Calculated properties

At the DFT-PBEsol level, Fe2Mn (space group Fmmm, no. 69) shows a density of states within about 0.4 eV of the Fermi level of 1.247 states/eV per atom, a spin polarisation near the Fermi level of 39.97 % and a largest spin moment on one atom of 2.056 μB.
According to DFT (r2SCAN), Li2Eu2Te2HF (space group P-4m2, no. 115) ((1,1) superlattice) has an energy of formation of -1.9 eV/atom.